Q: What does a learned potential (on structures that it relaxed and DFT didn't) give for tetragonal Na₄Li₆Cr₅F₂₄ [I4₁/a, #88] (ion: Li, by: vacancy, directions: 1)?
A: The Li vacancy migration barrier along the lowest-energy path (machine-learning potential) is 0.39 eV.